Computed values

hexagonal LiTi₃Ir₂Ga₃ [P6̄2m, no. 189] / r2SCAN meta-GGA / energy of formation: -0.67 eV/atom
hexagonal ErMgTl [P6̄2m, no. 189] / r2SCAN meta-GGA / energy of formation: -0.41 eV/atom
monoclinic Ba₃ZrTi₂O₉ [Cm, no. 8] / r2SCAN meta-GGA / energy of formation: -3.47 eV/atom
trigonal LuYCBr₂ [P3m1, no. 156] / HSE06+D3 / energy of formation: -1.52 eV/atom